Computed values

With DFT (r2SCAN), we obtain for Rh4Pt3 [#44] an average Bader volume of Rh of 13.6 Å³ and an average Bader volume of Pt of 15.5 Å³.